When Li₇UO₆ in R3 is calculated with HSE, the calculated E_gap is 4.03 eV.